Computed values

- a-InGaZnO₄ cooled at a rate of 3 × 10¹² K/s, O atom (bonded to 1 In, 1 Ga and 2 Zn; 2.50 Å from the defect) at an O vacancy holding one H (charge +1; as H on metal; the missing O was bonded to 2 Ga and 1 Zn; nearest metals Ga at 1.7 Å, Zn at 1.8 Å, Ga at 2.1 Å, Zn at 3.6 Å and In at 3.6 Å): r²SCAN (remark: such values missed their lab check; a learned potential made the glass; includes a lasting rearrangement of the glass) C_Q (e²qQ/h) of ¹⁷O -3.65 MHz, EFG asymmetry parameter η 0.52